Calculated properties

| Formula | Case | Method | Remark | Quadrupole coupling C_Q of ⁶⁷Zn [MHz] | Field-gradient asymmetry η |
|---|---|---|---|---|---|
| a-InGaZnO4 obtained at a quenching rate of 270 K ps⁻¹ | Zn atom (bonded to 3 O at 1.88 to 1.94 Å), no defects, quench #6 | DFT-r2SCAN | such values missed their lab check; a learned potential made the glass | 48.5 | 0.54 |